Simulation summary

* (001)-oriented tetragonal WTa2C3 surface (space group No. 139), d_slab = 19.8 Å: r2SCAN work function 3.86 eV
* tetragonal Cu2Te2O5Cl2 (space group No. 81), F_Cl, 1 out of 8: r²SCAN+D4 (remark: not the ground state) total magnetization of the cell 8 μB, highest spin magnetic moment among all atomic sites 0.706 μB